First-principles data

HSE06 gives Ba4Ag3Cu in Pmm2, orthorhombic a density of states within about 0.4 eV of the Fermi level of 0.627 states/eV per atom.
TASK predicts that neutral Bi(Te) (next to 2 Bi and 1 Sb) in a sheet of ordered BiSbS1.5Te1.5 (supercell of 20 atoms) (remark: doubtful) has a work function of 5.11 eV.
r2SCAN gives Y4Lu4C3N in C2/m a formation energy of -0.71 eV/atom.
PBEsol+DMFT predicts that VTaO4 in I41md, tetragonal has a largest lasting moment of a d shell in the paramagnet of 1.931 μB and a largest instantaneous moment of a d shell of 2.147 μB.